Calculated properties

At the HSEsol level, cubic Rb3Bi (Fm-3m) (+1.5% uniaxial strain along [111], other dimensions held) shows a calculated direct gap E_g,dir of 0.546 eV. According to MACE-MPA-0 (machine-learned potential), Hf5Ti3N8 (C2/m) has a ΔE_f of -1.79 eV/atom. According to optB88-vdW, hexagonal GaInS2 (P-6m2) (remark: without LO-TO splitting) has a highest-frequency Γ mode without LO–TO splitting of 332 cm-1. At the DFT (r2SCAN) level, In2AlAs3 (P3m1) shows a lattice parameter a of 4.215 Å, a lattice constant c of 10.34 Å, a ρ of 5.023 g cm⁻³ and an average nearest-neighbour interatomic distance of 2.544 Å. At the PBE+D3(BJ) level, monoclinic PtZrS4 (P2/m) (+1.5% uniaxial strain along [010]) shows a mean atomic volume of 19.7 Å³/atom. At the DFT (PBEsol) level, Mg2Cd4HgSe7 (R3m) shows a ΔE_f of -0.69 eV/atom. According to PBE+D3(BJ), trigonal Mo2S3Se (P3m1) has a directionally averaged hole effective mass (harmonic mean) of 0.785 m0. According to hybrid DFT (HSE06), rhombohedral MgGeAs2 (magnesium germanium diarsenide) (R-3m) has a calculated bandgap of 0.00 eV. At the DFT (PBEsol) level, monoclinic HfTiO4 (hafnium titanate) (Pc) shows a calculated direct gap E_g,dir of 3.271 eV. According to HSE06@PBE, tetragonal CsP4F13 (I-4) has a calculated direct gap E_g,dir of 6.296 eV. At the DFT (r2SCAN) level, rhombohedral In3Au2Pd (R3m) shows a ΔE_f of -0.27 eV/atom. At the PBE+D3(BJ) level, trigonal In4Se3S (P3m1) (+0.75% biaxial strain in the (0001) plane) shows a lattice parameter a of 4.013 Å, a lattice constant c of 16.47 Å, a ρ of 5.264 g cm⁻³, an average nearest-neighbour interatomic distance of 2.630 Å, a shortest bond length from Se to its first coordination sphere of 2.650 Å and a largest Se–ligand distance in the first coordination shell of 2.654 Å.